PBE gives the (11-20) surface of NbMoCN (space group P3m1) (7.3 Å film) a work function of 3.74 eV.

PBEsol predicts that a (11-20)-oriented Si₃C surface (space group P3m1, no. 156) (film 5.1 angstroms in thickness) has a work function of 5.19 eV.

PBE gives a (1 1 0)-oriented TiRhCoAl surface (space group P4mm, no. 99) (film 6.4 angstroms in thickness) a work function of 4.65 eV.

PBEsol predicts that a (0 1 0)-oriented Fe₂SbAsS₂ surface (space group P-1, no. 2) (film 10.8 angstroms in thickness) (remark: doubtful) has a work function of 4.64 eV.

vdW-DF-cx gives a (1 0 0)-oriented Mg₂Cu₂SnSb surface (space group Pmn2₁, no. 31) (film 8.7 angstroms in thickness) a work function of 4.04 eV.

PBEsol predicts that a (1 0 0)-oriented rutile VO₂ surface (film 9.1 angstroms in thickness) has a work function of 5.71 eV. In experiments on VO2 (P21/c), the work function is 4.81 eV.

LDA predicts that a (11-20)-oriented TaNbN₂ surface (space group P-6m2, no. 187) (film 7.3 angstroms in thickness) has a work function of 4.48 eV.

PBEsol gives a (001) surface slab of Li₂AgSn₂ (≈10-Å-thick layer with the outermost Li substituted by Zn, indices in the ordered crystal's lattice basis) a work function of 4.47 eV.